Computed values

CaY2Cu in #123 was studied in vdW-DF3-opt1, where its D(E) averaged from about 0.4 eV below to about 0.4 eV above E_F equals 1.274 states/eV per atom. Within r²SCAN, the (110) surface of Rb2KCoH6 in #225 (8.8 Å thick film) is found to have an ionisation energy of 2.97 eV. Within HSE, Sr3GeO in #74 is found to have a m_e* of 0.14 m_0. The (010) surface of Nb3MoCN2 in Immm (10.9 Å film) was studied in PET-OMat-S (machine-learned potential), where its surface formation energy equals 1.43 J m-2.